Calculated properties

crystal & symmetry & system & method & remark & result \\
\hline
La3Si2C2 & I4/mmm & (100) surface, 9.5 Å film & r2SCAN & - & density of states within about 0.2 eV of the Fermi level 0.728 states/eV per atom \\
trigonal TaNbC2 & P31m & neutral niobium vacancy (V_Nb) (3-fold site), 36-atom cell, from the pure elements & rMS-RPBEl & doubtful: it includes the strain energy of another functional's geometry & formation energy 2.35 eV \\
cubic Mg8Si3Ge & Pm-3m & - & r2SCAN & - & electron effective mass 0.23 electron masses \\
hexagonal CaInGe & P6_3/mmc & neutral indium vacancy (V_In), 36-atom cell, from the pure elements & LDA & doubtful: it includes the strain energy of another functional's geometry & formation energy 0.91 eV \\
Pt12Pd3Ga & P4/mmm & neutral Pd vacancy (site 2 of 2), 32-atom cell, from the pure elements & r2SCAN & - & formation energy 0.72 eV \\
orthorhombic Ca2ZrO4 (100) surface & Pbam & 8.5 Å film & HISS & - & calculated smallest direct gap 4.213 eV \\
zinc-blende mercury selenide & - & substitutional lead impurity at the mercury site (Pb_Hg), 1 in 16 & LDA & - & calculated gap between filled and empty levels 0.189 eV \\
monoclinic PtTa2S6 & C2/m & - & SCAN+rVV10 & - & density of states within about 0.2 eV of the Fermi level 0.112 states/eV per atom \\